Calculated properties

oxygen vacancy (V_O) in the vicinity of the SiO2/GaN(1-100) interface, a-SiO2 side, 1.5 Å from interface 1, site with 2 Si nearest neighbors; r2SCAN meta-GGA (remark: one site in one model; shallow levels aren't counted; the defect moves or rebonds away from this site); preferred charge state in the p-type limit (Fermi level at the GaN VBM): 2 e; stable charge state at the CBM of GaN: 0.00 e